Crystal; System; Theory; Remark; ΔE relative to the polar Pca2_1 phase [meV per formula unit]
antipolar Pbca-Hf0.25Zr0.75O2 with 12.5% of the host cations replaced by gadolinium and 3.12% of the oxygen sites left vacant to compensate; zero pressure, one Zr21Hf7Gd4O62 SQS; HSE06 on r2SCAN+rVV10 geometries; "not checked against measurements; the polar phase is strongly distorted; a more distorted form of the stress-free polar phase is lower"; -21.0